Simulation summary

At the HSE06 hybrid DFT level, an As$_\text{S}$ center (next to 4 Mg) in Cd$_{3}$Mg$_{3}$S$_{2}$Se$_{4}$ in P3m1, no. 156 (1 in every 8 substituted) (remark: doubtful: it includes the strain energy of another functional's geometry) shows a ΔE$_{sub}$ of 3.2 eV.
According to vdW-DF3-opt2, a (0 0 1) slab of strontium lanthanum fluoride Sr$_{2}$LaF$_{8}$ in Immm, no. 71 (film 18.2 angstroms in thickness) has a calculated band gap of 0.0 eV.
According to MS1, a (0 1 0) slab of tungsten molybdenum germanide WMo$_{2}$Ge$_{6}$ in Immm, no. 71 (film 16.4 angstroms in thickness) has a vacuum work function of 4.5 eV.
At the r2SCAN meta-GGA level, a Li$_\text{Au}$ center in intermetallic TiAu$_{2}$ in I4/mmm, no. 139 (1 in every 18 substituted) shows a D(E) averaged from about 0.4 eV below to about 0.4 eV above E$_{F}$ of 0.528 states/eV per atom, a spin polarisation of the electronic states near the Fermi level of 42.38 %, a total spin moment per cell of 5.051 μ_B and a maximum atom-resolved spin moment of 0.511 μ_B.
According to r2SCAN meta-GGA, a B$_\text{C}$ center (next to 4 Nb and 1 Ta) in tantalum niobium carbide TaNbC$_{2}$ in P$\bar{3}$m1, no. 164 (1 in every 16 substituted) (remark: doubtful) has a D(E) averaged from about 0.4 eV below to about 0.4 eV above E$_{F}$ of 0.361 states/eV per atom.
At the optB86b-vdW level, intermetallic Zr$_{2}$Rh$_{2}$Au in P4/mbm, no. 127 (remark: doubtful: it includes the strain energy of another functional's geometry) shows a formation energy of -0.7 eV/atom.
According to r2SCAN meta-GGA, a (1 1 0) slab of indium germanide In$_{2}$Ge in Fm$\bar{3}$m, no. 225 (film 7.2 angstroms in thickness) has a surface energy per unit area of 0.4 J/m2.
According to HISS, a (10$\bar{1}$0) slab of titanium niobium carbide TiNb$_{2}$C in P6$_{3}$/mmc, no. 194 (film 13.3 angstroms in thickness) has a D(E) averaged from about 0.2 eV below to about 0.2 eV above E$_{F}$ of 0.560 states/eV per atom.
At the HSE06 hybrid DFT level, a neutral Ni$_\text{Mg}$ center (next to 3 Hf, 1 Mg and 12 Ni) in intermetallic Mg$_{3}$HfNi$_{8}$ in Cm, no. 8 (vs. pure elements, 36 atoms/cell) (remark: doubtful: it includes the strain energy of another functional's geometry) shows a formation enthalpy of 0.7 eV.
At the r2SCAN meta-GGA level, a neutral Ga$_\text{Mg}$ center in magnesium vanadium gallium carbide MgV$_{4}$GaC$_{2}$ in P$\bar{6}$m2, no. 187 (32 atoms/cell) shows a mean outward displacement of first-shell atoms from the defect site of -0.026 Å and a greatest distance moved by any host atom of 0.057 Å.
According to optPBE-vdW, Ti2V2Ir in I4/mmm has a D(E) averaged from about 0.2 eV below to about 0.2 eV above E$_{F}$ of 1.020 states/eV per atom.
According to DFT (PBEsol), a (001) surface slab of intermetallic Fe$_{2}$Pd$_{8}$Au (thickness ≈ 12 Å, indices referred to the ordered cell, Cu substituted for the outermost Pd) has a magnetization M of 0.8 Bohr magnetons per atom.
At the rVV10 level, a two-dimensional crystal of F$_{2}$NiS$_{6}$ in C2/m, no. 12 (1 ML) (remark: not the ground state) shows a magnetization M of 0.2 Bohr magnetons per atom.
According to r2SCAN meta-GGA, a (11$\bar{2}$0) slab of intermetallic ScAgSn in P$\bar{6}$m2, no. 187 (film 11.7 angstroms in thickness) has a spectral absorptance of the suspended film at a wavelength of 589 nm of 19.92 % and a spectral absorptance of the suspended film at a wavelength of 193 nm of 13.20 %.
At the r2SCAN+SOC level, a Sb$_\text{S}$ center in Pt$_{2}$SSe$_{5}$Ta in P3m1, no. 156 (1 in every 4 substituted) shows a D(E) averaged from about 0.4 eV below to about 0.4 eV above E$_{F}$ of 0.282 states/eV per atom.
According to HISS, GeSSnTe in Pm, no. 6 has a calculated band gap of 1.0 eV.
According to r2SCAN meta-GGA, a neutral Rh$_\text{Ta}$ center (next to 8 Rh and 4 Ta) in intermetallic Ta$_{3}$IrRh$_{2}$ in P4/mmm, no. 123 (vs. pure elements, 24 atoms/cell) has a formation enthalpy of -0.2 eV.
According to evGW0@r2SCAN, a neutral Va$_\text{S}$ center (site 1 of 2) in Ge$_{8}$S$_{3}$Se$_{5}$ in P1, no. 1 (32 atoms/cell) has a calculated maximum bandgap in the neighbourhood of the Fermi energy of 0.976 eV and a calculated electronic gap between occupied and empty levels of 0.976 eV.
According to HSE06 hybrid DFT, the (100) surface of ScPd4Au3 in I4/mmm (4.1 Å film) has a calculated band gap of 0.0 eV.
According to DFT-LDA, Sb substituting for Se (site 3 of 4) in AsSe2 in C2/m (1 in 24) (remark: doubtful: it includes the strain energy of another functional's geometry) has a ΔE$_{sub}$ of 0.6 eV.
At the r2SCAN+rVV10 level, the (010) surface of NaNiO2 in Pmmn (11.3 Å film) shows a D(E) averaged from about 0.2 eV below to about 0.2 eV above E$_{F}$ of 0.244 states/eV per atom.
At the HSEsol level, a (11-20) film of Ca2LaAg2Ge2 (about 11 Å thick (on the ordered crystal's own axes)) shows a D(E) averaged from about 0.2 eV below to about 0.2 eV above E$_{F}$ of 0.378 states/eV per atom.
At the SevenNet-0 (machine-learned potential) level, Rh3Cu4 in I4/mmm shows a formation energy of 0.1 eV/atom.
According to DFT (PBEsol), Zr substituting for Np in NpNi2 in C2/m (1 in 12) has a cell length a of 8.434 Å, a b of 4.873 Å, a c of 4.912 Å, an average distance from the dopant site to its 16 nearest neighbors of 2.899 Å and a change in average atomic volume of -0.162 %.